Computed values

At the hybrid DFT (HSE06) level, Ce on Al's site in YAG (Y3Al5O12) in Ia-3d (on the 16a site with 6 O neighbours at a mean 1.92 Å) shows a distance between Ce and its nearest neighbor O in the +1 charge state of 2.17 Å, a Δr(Ce) from the lattice site, q = +1 of 0.01 Å, a distance between Ce and its nearest neighbor O in the 0 charge state of 2.26 Å, a Δr(Ce) from the lattice site, q = 0 of 0.00 Å, a distance between Ce and its nearest neighbor O in the -1 charge state of 2.26 Å and a Δr(Ce) from the lattice site, q = -1 of 0.08 Å.